formula	system	theory	remark	maximum cross-section σ_max of the 1st of 3 O K-edge absorption peaks [Mb]	peak absorption cross section at the oxygen K edge (2nd peak out of 3) [Mb]	maximum cross-section of the 3rd of 3 peaks in the O K-edge absorption spectrum [Mb]
low-density amorphous structure of InGaZnO4 at 5.24 grams per cubic centimetre	O atom (neighbours Zn at 1.92 Å (which has 4 O), In at 2.07 Å (4 O), In at 2.12 Å (4 O); 1.87 Å from the defect) at an O vacancy (charge +2; the missing O was bonded to 1 In, 1 Ga and 1 Zn; nearest metals Zn at 1.8 Å, In at 2.3 Å, Ga at 2.5 Å, Ga at 3.5 Å and In at 4.0 Å), 1 eV broadening, energy scale calibrated to ZnO's measured peak	LAK with a full core hole on r2SCAN geometries	not checked against measurements; a learned potential made the glass; includes a lasting rearrangement of the glass	1.16	0.76	0.46